Simulation summary

Formula, System, Theory, Remark, net spin within the atom's Voronoi cell [electrons]
4H-silicon carbide, "B-H pair (B_C–H_i), 4H polytype, charge -1, spin 1/2, on the quasi-cubic site of C, about Cs symmetry, nucleus: Si with 3 C at 1.89 to 1.91 Å and 1 B at 1.93 Å, 2.9 Å from the atom with the most spin, mean of 2 alike", DD-PBE0 on HSE06 geometries, this charge is never the stable one, 0.048
diamond cubic silicon, "C-C pair (C_i–C_i), charge -1, spin 1/2, about Cs symmetry, nucleus: C with 3 Si at 1.77 to 1.81 Å, part of the defect, 2.66 Å from the atom with the most spin", r2SCAN on HSE06 geometries, -, 0.008